Calculated properties

Formula  Space group  System  Theory  Remark  Emission width at 0 K (electron capture at charge +1) [eV]  Emission width at 0 K (hole capture at charge 0) [eV]
HfO2  Pca21  Ta on Hf's site, net spin 0 μB at charge +1 and 1 μB at charge 0  HISS  such values missed their lab check  0.55  0.57